Computed values

| compound | symmetry | case | experiment | method | computed largest energy gap near the Fermi level [eV] | computed highest occupied to lowest unoccupied eigenvalue gap [eV] |
|---|---|---|---|---|---|---|
| hexagonal Ga2S3 | P61 | Na substituting for Ga (site 2 of 2), 1 in 12 | undoped Ga2S3 (Cc): band gap 3.2 eV | WC | 1.759 | 1.759 |
| 2H-MoSe$_2$ | - | Pt-on-Mo substitution (PtMo), on 1 of 8 sublattice sites | undoped MoSe2 (P63/mmc): band gap 1.09 eV (indirect) | DFT-HSE06 | 0.558 | 0.558 |
| MoWSeTe$_3$ | - | neutral Te vacancy defect (VTe) (site 1 of 3) in a sheet, supercell of 36 atoms | - | DFT-HSE06 | 1.411 | 1.411 |
| monoclinic Al$_3$Ga$_3$N$_5$P | Cm | neutral N vacancy defect (VN) (site 4 of 5), supercell of 36 atoms | - | r2SCAN+SOC | 0.263 | 0.000 |